Calculated properties

According to DD-r²SCANH with spin-orbit coupling, Ba2YGaTe5 [Cmc2_1] has an offset of the lowest direct gap above the band gap computed with DD-r²SCANH of 0.00 eV. According to Ziman's formula (on r²SCAN's electron-phonon coupling, with PBEsol's spin-orbit correction), antiperovskite La3SnC has a r2SCAN phonon-limited temperature coefficient of resistivity α at room temperature with any correction for spin-orbit coupling of 0.362 % per K. According to HSE06, LiAlGeTe4 [I-4] has a calculated minimum direct band gap of 2.08 eV and a bandgap calculated with spin–orbit coupling (SOC) of 1.08 eV. According to r²SCAN+rVV10, Ag2MgGeO4 [I-4] has a band strength A of the most intense infrared absorption of 1149 km/mol per formula unit, a total integrated infrared absorption intensity per unit volume of 35.69 km/mol per Å³, an IR intensity ratio I_max/ΣI of 30 % and a highest zone-centre vibrational wavenumber excluding the longitudinal-optical (LO) shift of 776 cm-1.